{"formula": "ordered YScAl0.5In1.5N4", "sg": "No. 3", "xc": "DFT-r2SCAN", "remark": "doubtful: the cell and its end members may not have kept one structure", "Y2Sc3In3N8–Y2Al3In3N8 mixing energy (Cmm2 endmembers as reference) [meV per atom]": 72.39}